First-principles data

* hexagonal diamond silicon, +4.5% biaxial strain in the (0001) plane, other dimensions held: SCC-DFTB (tight binding) conduction-band effective mass 0.04 m₀ [experiment: unstrained Si (phase not stated): electron mass = 0.19 m_e (lowest value of the anisotropic mass)]
* WS3 (tungsten trisulfide) (space group P-421m, no. 113): DFT (LDA) E − E(P4/nmm) -90.49 meV atom⁻¹
* TiMoN2 (space group P3m1, no. 156), +1.2% biaxial strain in the (0001) plane: PET-OMat-S (machine-learned potential) volume 10 Å³/atom
* TaNbN2 (space group P-6m2, no. 187), +5.4% shear strain between [1-100] and [0001]: DFT-r2SCAN density of states within about 0.2 eV of the Fermi energy 0.175 states/eV per atom, mean magnitude of the group velocity on the Fermi surface 4.621 10⁵ m/s
* WMoN3F3 (space group Cm): DFT-PBEsol cell parameter a 7.775 Å, b 7.947 Å, lattice constant c 3.941 Å, theoretical density 5.167 g/cc, mean distance to the closest neighbouring atom 1.844 Å, interaxial angle β in the conventional cell 90.66 degrees
* CaAl2Si2 (space group P-3m1, no. 164): DFT-r2SCAN (remark: without LO-TO splitting) maximum zone-center phonon frequency (no LO-TO splitting) 386 cm-1
* cubic Rb3Bi (space group Fm-3m, no. 225), on the lattice of Cs3Bi: revPBE+D3(BJ) (remark: doubtful) density of states within about 0.2 eV of the Fermi energy 0.052 states/eV per atom
* K2AuYCl6 (space group Fm-3m): DFT-r2SCAN formation enthalpy -1.9 eV per atom
* Al2BN3 (space group P3m1, no. 156), at 2 GPa: mBJ hole effective mass (harmonic mean over directions) 0.879 m₀
* LaAlO3 (lanthanum aluminate) (space group P21/m, no. 11): DFT-PBEsol low-frequency dielectric constant 15 [experiment: LaAlO3 (rhombohedral perovskite, R-3c): static permittivity = 24 (approximate value)]
* B3NP2 (space group P3m1, no. 156): GFN1-xTB (tight binding) elastic stiffness coefficient c13 88.45 GPa, elastic stiffness coefficient c33 542.1 GPa, elastic stiffness coefficient c44 127.5 GPa, VRH Poisson's ratio 0.229, empirically estimated Vickers hardness 21.41 GPa, polycrystalline longitudinal sound velocity 11.60 km/s
* Nb3TiO8 (space group C2/m, no. 12): rSCAN computed band gap 0.0 eV
* ScGaN2 (space group R-3m, no. 166), +3% uniaxial strain along [11-20]: DFT (LDA) (remark: doubtful) conduction-band effective mass 0.50 m₀
* anti-CdCl2-type Cs2O (space group R-3m): revPBE+D3(BJ) min. optical phonon freq. at Γ (imag. as negative) 51.43 cm-1
* KNa3In2Al2 (space group P-4m2, no. 115), +1% uniaxial strain along [110]: MACE-MPA-0 (machine-learned potential) volume 25 Å³/atom
* CoNiSnSi (space group P4mm, no. 99), -0.5% biaxial strain in the (001) plane: DFT-PBE volume 14 Å³/atom
* SnZrGe2Se8 (space group Pmm2, no. 25), at 8 GPa: optB88-vdW density of states within about 0.4 eV of the Fermi energy 0.422 states/eV per atom
* TaTe2, sheet, on the lattice of PtTe2: WC density of states within about 0.2 eV of the Fermi energy 0.808 states/eV per atom
* ZnAl2Se4 (zinc aluminum selenide), nanosheet: WC (remark: doubtful) work function 3.1 eV
* GeF2 (germanium difluoride) (space group Pnma, no. 62): DFT-PBE mean distance to the closest neighbouring atom 1.951 Å, b 3.504 Å
* NaAgF2 (space group P4/mmm, no. 123): BLYP incompressibility 53 GPa
* InGaN2 (space group Cm), -1% uniaxial strain along [001]: GFN1-xTB (tight binding) strain energy E_s 0.423 meV atom⁻¹, σ_uniaxial (tensile > 0) -0.893 GPa
* AgAsO2 (space group C2, no. 5), +0.5% uniaxial strain along [001]: PW91 volume 18 Å³/atom
* In2NAs (space group P3m1, no. 156), -1.5% biaxial strain in the (10-10) plane, other dimensions held: DFT-PBE density of states within about 0.2 eV of the Fermi energy 0.184 states/eV per atom